Calculated properties

With DFT (PBEsol), we obtain for Ga3P2As (P3m1) (at 2 GPa) a static ε_r of 13.
With r2SCAN+D3(BJ), we obtain for HgBr2 (#137) (biaxial ε_∥ = -1%, (001) plane) a unit-cell edge length a of 4.148 Å, a c of 11.48 Å, a volumetric mass density of 6.057 g/cm^3, an average nearest-neighbor distance of 2.650 Å, a shortest center-to-vertex distance in the Hg coordination polyhedron of 2.650 Å and a longest Hg–X distance (X = first-shell neighbor) of 2.650 Å. In experiments on unstrained HgBr2 (rhombic, Cmc21), the density is 6.109 g/cm³ (298 K).
With r2SCAN meta-GGA, we obtain for Ag (Fm-3m) a Poisson's ratio ν_H in the Hill approximation of 0.370, a polycrystalline longitudinal elastic wave velocity v_l of 3.732 km/s, a polycrystalline transverse sound velocity of 1.696 km/s and a θ_D^el of 220.0 K. When it is measured, the Poisson's ratio is 0.37 (fcc, annealed), the longitudinal speed of sound is 3660 m/s, the transverse speed of sound is 1.6 km/s (isotropic) and the Debye temperature is 215 K (fcc, 298 K).
With PET-OMAD-S (machine-learned potential), we obtain for Al3Sn (P63/mmc) (remark: without LO-TO splitting) a highest Γ-point phonon frequency of 246 1/cm.
With DFT (PBEsol), we obtain for α-Ga2O3 ([11-20] axis strained uniaxially by +2.4%) (remark: doubtful) a hole effective mass m_h* harmonically averaged over directions of 1.348 mₑ.
Calculations on Ge3Si (#187) ([0001] axis strained uniaxially by -1%) with Tersoff (force field) (remark: without LO-TO splitting) yield a highest Γ-point phonon frequency of 507 1/cm.
With MACE-MPA-0 (machine-learned potential), we obtain for VFe3N (P4/mmm) (-1.5% biaxial strain in the (110) plane) an energy relative to the unstrained structure of 6.669 meV atom⁻¹ and a mean in-plane normal stress in the tension-positive convention of -6.707 GPa.
Calculations on CoTe (#194) (biaxial ε_∥ = -1.5%, (0001) plane) with DFT (PBE) yield a lowest optical phonon frequency at Γ (imaginary shown as negative) of 116.2 1/cm.
Calculations on Ta3Ti2C5 (#12) ([010] axis strained uniaxially by -0.75%) with r2SCAN meta-GGA yield an average volume per atom of 11 Å^3/atom.
Calculations on Ta3WN4 (#44) (biaxial ε_∥ = -2%, (010) plane) with r2SCAN meta-GGA yield a calculated band gap of 0.0 eV.
Calculations on KAsCO (R3m) with SevenNet-0 (machine-learned potential) yield an E_f of -0.4 eV/atom.
With DFT (PBEsol), we obtain for PtPdSi2 (#11) a unit-cell edge length a of 5.545 Å, a lattice constant b of 3.551 Å, a c of 5.984 Å, a volumetric mass density of 10.08 g/cm^3, an average nearest-neighbor distance of 2.426 Å and a conventional-cell β of 90.14 deg.